Computed values

Y5Ru2O12 (space group No. 12) by DFT-r2SCAN → magnetic moment 0.00 Bohr magnetons per atom
CsCl-type TbZn (211) surface by DFT-PBEsol → surface energy 1.27 J m⁻²
FeAl2B2 (space group No. 127) by DFT-r2SCAN (remark: the magnetic order is undecided) → magnetic moment 0.00 Bohr magnetons per atom
Hg2ZnS3 (310) surface (space group No. 36) by r²SCAN+rVV10 → surface energy 0.42 J m⁻²
PuRhB4 (space group No. 65) by DFT-r2SCAN → mean atomic volume 10.3 Å3/atom
TiGaGe (space group Cmcm) by DFT-r2SCAN → E_f -0.45 eV per atom
LiMgAlF6 (space group P321) by r²SCAN+rVV10 → E_f -3.76 eV per atom
Nb3Al2 (space group P4/mbm) by DFT-r2SCAN → ρ_calc 6.46 g/cc, energy above the lowest-energy combination of other phases 36 meV atom⁻¹, cohesive energy 5.63 eV per atom, D(EF) 0.37 per eV per atom